Simulation summary

Formula & Space group & System & Functional & Largest local magnetic moment (spin contribution) [μB] \\
\hline
FeOCl & P2/c & -1.5% uniaxial strain along [100] & LDA+U & 4.009 \\
Ba2TiRuO6 & P4/mmm & - & HSE06 & 0.580 \\